First-principles data

| Formula | Symmetry | Case | Theory | Remark | Result |
|---|---|---|---|---|---|
| Mg2NaAlSe4 | I-42m | - | DFT (PBEsol) | - | energy of formation -1.09 eV per atom |
| InAl2B2As5 | P1 | P1 order with 50% unlike pairs | HSE06 hybrid DFT | - | volume 19.7 Å³ per atom |
| Cr3Mn4 | I4/mmm | - | r2SCAN meta-GGA | doubtful: a missing or small moment may come from starting with too little spin, or none | energy of formation 0.42 eV per atom |
| Ga2TeSe2 | P1 | +1.2% biaxial strain in the (001) plane | r2SCAN meta-GGA | - | theoretical smallest direct gap 1.535 eV |
| CaLa2MnO6 | R-3 | - | HSE06 hybrid DFT | - | largest spin moment on one atom 2.750 μB |
| CoNi7 | I4/mmm | - | EAM (force field) | - | lowest optical phonon at the zone centre (negative if imaginary) 153.9 cm⁻¹ |
| Fe4Ir2GaSn | P-4m2 | - | HSEsol | - | volume 13.8 Å³ per atom |
| lithium trisilicate | Pbcm | +1.6% uniaxial strain along [100], other dimensions held | r2SCAN meta-GGA | - | theoretical smallest direct gap 6.017 eV |